- rhombohedral AgMg (R-3m, no. 166): EAM (force field) (remark: doubtful: it relaxed to a cell whose proportions differ from the given one's by over 8%; without LO-TO splitting) highest phonon wavenumber at q = 0 (without LO–TO splitting) 243 cm-1
- tetragonal Mg2MnAs2O9 (I4cm, no. 108): r2SCAN highest spin moment of any atom 2.490 μB
- trigonal WMoS3Te (P3m1, no. 156), ε_biax = -3% in the (0001) plane: LDA (VWN) calculated Eg 0.52 eV
- MnMoP2 (P-3m1): PBEsol crystallographic density Dx 6.755 g cm⁻³, avg. NN distance rNN 2.327 angstrom, unit-cell parameter a 3.189 angstrom, cell length c 5.939 angstrom, average Mo-site bond length (6 nearest neighbors) 2.449 angstrom
- Ge2Ga2Te5 (P-3m1), +0.8% biaxial strain in the (0001) plane: PBEsol (remark: doubtful) near-Fermi-level density of states (DOS, window half-width ≈ 0.2 eV) 0.374 states/eV per atom
- cubic MnZn (Pm-3m, no. 221): r2SCAN (remark: doubtful) mean magnitude of the group velocity on the Fermi surface 6.378 10⁵ m/s
- pyrochlore La2Ti2O7 (Fd-3m), +2% biaxial strain in the (001) plane, other dimensions held: r2SCAN energy difference ΔE with respect to the unstrained lattice 13.38 meV/atom, average in-plane normal stress (+ tensile, − compressive) 7.958 GPa
- BaTi2HfO6 (P4/mmm), at 4 GPa: PBEsol mean atomic volume 11.4 Å3/atom